First-principles data

CdSnO3 [R3c, no. 161] / DFT-HSE06 / Hill shear modulus: 81.59 GPa / Hill Young's modulus EH: 212.3 GPa / C11: 325.5 GPa / C12: 153.0 GPa / C13: 115.8 GPa / C33: 222.9 GPa
LaCu2Au [Cmcm, no. 63] / PET-OMat-S (machine-learned potential) / Hill shear modulus: 24.09 GPa / Hill Young's modulus EH: 65.48 GPa / highest zone-center phonon frequency of the computed cell: 182.3 1/cm / LaAu3–LaCu3 mixing energy (P63/mmc endmembers as reference): -25.16 meV/atom / isotropic Poisson ratio (VRH): 0.359 / longitudinal acoustic velocity (polycrystalline average): 3.408 km/s
Cu3Ta2O8 [P-1, no. 2] / DFT-HSE06 (remark: not the ground state) / Hill shear modulus: 59.81 GPa / Hill Young's modulus EH: 154.0 GPa / highest spin moment of any atom: 0.765 Bohr magnetons / isotropic Poisson ratio (VRH): 0.288 / longitudinal acoustic velocity (polycrystalline average): 5.189 km/s / aggregate shear-wave velocity VS: 2.833 km/s
Cd2HgSeTe2 [Cmc2_1, no. 36] / DFT-PBEsol / Hill shear modulus: 13.75 GPa / Hill Young's modulus EH: 37.37 GPa / isotropic Poisson ratio (VRH): 0.358 / longitudinal acoustic velocity (polycrystalline average): 3.091 km/s / aggregate shear-wave velocity VS: 1.452 km/s / θD from the mean sound velocity: 152.9 K
CaMgAu5 [I-4m2, no. 119] / PET-OMAD-S (machine-learned potential) / Hill shear modulus: 29.40 GPa / Hill Young's modulus EH: 80.59 GPa / C11: 146.6 GPa / C12: 90.65 GPa / C13: 70.49 GPa / C33: 179.5 GPa
ordered Zn0.5Cd0.5O [Cm, no. 8] / DFT-PBEsol / Hill shear modulus: 25.97 GPa / Hill Young's modulus EH: 72.80 GPa / ZnO–CdO mixing energy (P63mc endmembers as reference): 6.233 meV/atom / isotropic Poisson ratio (VRH): 0.402 / longitudinal acoustic velocity (polycrystalline average): 4.990 km/s / aggregate shear-wave velocity VS: 2.025 km/s
NbRu2RhAl2 [P4mm, no. 99] / MACE-MPA-0 (machine-learned potential) / Hill shear modulus: 81.08 GPa / Hill Young's modulus EH: 215.6 GPa / C11: 309.0 GPa / C12: 120.2 GPa / C13: 192.5 GPa / C33: 281.8 GPa
MnFe2Pd3Ni3 [R32, no. 155] / MACE-MPA-0 (machine-learned potential) / Hill shear modulus: 60.17 GPa / Hill Young's modulus EH: 159.4 GPa / highest zone-center phonon frequency of the computed cell: 252.8 1/cm / FePdNi–MnPdNi mixing energy (P-6m2 endmembers as reference): 3.461 meV/atom / isotropic Poisson ratio (VRH): 0.325 / longitudinal acoustic velocity (polycrystalline average): 5.032 km/s
CaZn7O8 [P3m1, no. 156] / MACE-MPA-0 (machine-learned potential) / Hill shear modulus: 32.08 GPa / Hill Young's modulus EH: 88.10 GPa / C11: 161.5 GPa / C12: 99.67 GPa / C13: 88.42 GPa / C33: 164.2 GPa
Mg2Sc3Cu [P4/mmm, no. 123] / SevenNet-l3i5 (machine-learned potential) / Hill shear modulus: 18.89 GPa / Hill Young's modulus EH: 50.66 GPa / C11: 83.93 GPa / C12: 40.84 GPa / C13: 48.28 GPa / C33: 52.14 GPa
SiGe2 [C2221] / DFT-r2SCAN / Hill shear modulus: 60.31 GPa / Hill Young's modulus EH: 140.9 GPa / isotropic Poisson ratio (VRH): 0.168 / calculated Vickers hardness (empirical relation): 9.107 GPa / longitudinal acoustic velocity (polycrystalline average): 5.603 km/s / aggregate shear-wave velocity VS: 3.540 km/s
Ca3Hf2SnN6 [C2/m, no. 12] / SevenNet-0 (machine-learned potential) / Hill shear modulus: 78.30 GPa / Hill Young's modulus EH: 197.1 GPa / highest zone-center phonon frequency of the computed cell: 539.9 1/cm / CaHfN2–CaSnN2 mixing energy (R-3m endmembers as reference): 8.706 meV/atom / isotropic Poisson ratio (VRH): 0.259 / longitudinal acoustic velocity (polycrystalline average): 5.823 km/s
Ag2CdSiS3Te [Cm] / PET-OMat-S (machine-learned potential) / Hill shear modulus: 16.13 GPa / Hill Young's modulus EH: 43.30 GPa / isotropic Poisson ratio (VRH): 0.342 / longitudinal acoustic velocity (polycrystalline average): 3.721 km/s / aggregate shear-wave velocity VS: 1.823 km/s / θD from the mean sound velocity: 209.0 K
TaTiCo3Ru3 [Pm] / SevenNet-0 (machine-learned potential) / Hill shear modulus: 44.97 GPa / Hill Young's modulus EH: 126.2 GPa / highest zone-center phonon frequency of the computed cell: 232.8 1/cm / TaTiCo6–TaTiRu6 mixing energy (Pmm2 endmembers as reference): -11.99 meV/atom / isotropic Poisson ratio (VRH): 0.403 / longitudinal acoustic velocity (polycrystalline average): 5.001 km/s
Hf4ZrC2N3 [C2/m, no. 12] / PET-OMAD-S (machine-learned potential) / Hill shear modulus: 161.2 GPa / Hill Young's modulus EH: 395.7 GPa / isotropic Poisson ratio (VRH): 0.228 / longitudinal acoustic velocity (polycrystalline average): 6.108 km/s / aggregate shear-wave velocity VS: 3.628 km/s / θD from the mean sound velocity: 525.1 K
ordered Al0.5Ga1.5Ge2O7 [P1, no. 1] / SevenNet-l3i5 (machine-learned potential) / Hill shear modulus: 50.88 GPa / Hill Young's modulus EH: 129.7 GPa / highest zone-center phonon frequency of the computed cell: 907.7 1/cm / Al2Ge2O7–Ga2Ge2O7 mixing energy (C2/c endmembers as reference): 1.322 meV/atom / isotropic Poisson ratio (VRH): 0.274 / longitudinal acoustic velocity (polycrystalline average): 5.982 km/s
ordered Ru2Si0.5Ge0.5 [Pmn2_1, no. 31] / PET-OMat-S (machine-learned potential) / Hill shear modulus: 98.00 GPa / Hill Young's modulus EH: 259.1 GPa / highest zone-center phonon frequency of the computed cell: 348.9 1/cm / Ru2Si–Ru2Ge mixing energy (Pnma endmembers as reference): 6.397 meV/atom / isotropic Poisson ratio (VRH): 0.322 / longitudinal acoustic velocity (polycrystalline average): 6.038 km/s
ordered LaAl0.75Ga0.25O3 [P-1, no. 2] / MACE-MPA-0 (machine-learned potential) (remark: doubtful: the cell is unstable against strain in DFT) / Hill shear modulus: 101.0 GPa / Hill Young's modulus EH: 256.4 GPa / isotropic Poisson ratio (VRH): 0.270 / longitudinal acoustic velocity (polycrystalline average): 7.000 km/s / aggregate shear-wave velocity VS: 3.932 km/s / θD from the mean sound velocity: 578.5 K
ZrTeSe4 [C2/m, no. 12] / MACE-MPA-0+D3(BJ) (machine-learned potential) / Hill shear modulus: 13.73 GPa / Hill Young's modulus EH: 35.46 GPa / isotropic Poisson ratio (VRH): 0.291
CsAu3Se2 [C2/m, no. 12] / DFT-r2SCAN / Hill shear modulus: 5.29 GPa / Hill Young's modulus EH: 13.92 GPa / isotropic Poisson ratio (VRH): 0.315 / longitudinal acoustic velocity (polycrystalline average): 1.590 km/s / aggregate shear-wave velocity VS: 0.827 km/s / θD from the mean sound velocity: 87.21 K
Ga7N3Sb4 [R3, no. 146] / PET-OMAD-S (machine-learned potential) / Hill shear modulus: 41.95 GPa / Hill Young's modulus EH: 107.6 GPa / C11: 149.7 GPa / C12: 46.61 GPa / C13: 47.79 GPa / C33: 160.4 GPa
LaLuW2O8 [C2, no. 5] / PET-OMAD-S (machine-learned potential) / Hill shear modulus: 38.47 GPa / Hill Young's modulus EH: 102.0 GPa / highest zone-center phonon frequency of the computed cell: 769.9 1/cm / LuWO4–LaWO4 mixing energy (C2/c endmembers as reference): 12.55 meV/atom / isotropic Poisson ratio (VRH): 0.326 / longitudinal acoustic velocity (polycrystalline average): 4.151 km/s
Fe6Co [I4/mmm, no. 139] / MACE-MPA-0 (machine-learned potential) / Hill shear modulus: 103.9 GPa / Hill Young's modulus EH: 268.8 GPa / C11: 309.8 GPa / C12: 172.1 GPa / C13: 170.1 GPa / C33: 309.3 GPa
CoPt2Ni3 [P-3m1, no. 164] / SevenNet-0 (machine-learned potential) / Hill shear modulus: 68.64 GPa / Hill Young's modulus EH: 189.1 GPa / C11: 429.5 GPa / C12: 268.3 GPa / C13: 146.1 GPa / C33: 377.6 GPa
AgGa2AsTe2 [I-4m2] / PET-OMAD-S+D3(BJ) (machine-learned potential) / Hill shear modulus: 20.28 GPa / Hill Young's modulus EH: 54.42 GPa / isotropic Poisson ratio (VRH): 0.342 / longitudinal acoustic velocity (polycrystalline average): 3.740 km/s / aggregate shear-wave velocity VS: 1.833 km/s / θD from the mean sound velocity: 205.6 K
Ca2Y2Au3 [R-3m, no. 166] / PET-MAD-S 1.6 (machine-learned potential) / Hill shear modulus: 22.50 GPa / Hill Young's modulus EH: 59.08 GPa / C11: 81.65 GPa / C12: 39.25 GPa / C13: 38.22 GPa / C33: 78.73 GPa
RuNi3Si2 [Pmc2_1, no. 26] / PET-OMat-S (machine-learned potential) / Hill shear modulus: 67.64 GPa / Hill Young's modulus EH: 183.2 GPa / highest zone-center phonon frequency of the computed cell: 425.2 1/cm / isotropic Poisson ratio (VRH): 0.354 / longitudinal acoustic velocity (polycrystalline average): 6.171 km/s / aggregate shear-wave velocity VS: 2.932 km/s
BeZn3Te2S2 [Cmm2, no. 35] / DFT-PBEsol / Hill shear modulus: 31.96 GPa / Hill Young's modulus EH: 82.30 GPa / highest zone-center phonon frequency of the computed cell: 471.1 1/cm / BeZn3Te4–BeZn3S4 mixing energy (P-43m endmembers as reference): 69.50 meV/atom / isotropic Poisson ratio (VRH): 0.287 / longitudinal acoustic velocity (polycrystalline average): 4.646 km/s
CuIn2AsTe2 [F222, no. 22] / DFT-PBEsol (remark: doubtful: it relaxed to a cell whose proportions differ from the given one's by over 8%) / Hill shear modulus: 22.15 GPa / Hill Young's modulus EH: 58.32 GPa / C11: 86.57 GPa / C12: 27.43 GPa / C13: 43.90 GPa / C33: 73.86 GPa
SrMg5 [P6/mmm, no. 191] / PET-OMat-S (machine-learned potential) / Hill shear modulus: 17.95 GPa / Hill Young's modulus EH: 44.71 GPa / C11: 52.45 GPa / C12: 20.11 GPa / C13: 15.16 GPa / C33: 57.51 GPa
Rh2Pt4In3Sn5 [Pm, no. 6] / PET-OMat-S (machine-learned potential) / Hill shear modulus: 29.01 GPa / Hill Young's modulus EH: 79.53 GPa / highest zone-center phonon frequency of the computed cell: 189.1 1/cm / RhPt2Sn4–RhPt2In4 mixing energy (R-3m endmembers as reference): -10.99 meV/atom / isotropic Poisson ratio (VRH): 0.371 / longitudinal acoustic velocity (polycrystalline average): 3.643 km/s
SrIrCuZn [R3m, no. 160] / PET-MAD-S 1.6 (machine-learned potential) / Hill shear modulus: 30.87 GPa / Hill Young's modulus EH: 80.88 GPa / C11: 174.3 GPa / C12: 81.58 GPa / C13: 18.72 GPa / C33: 100.6 GPa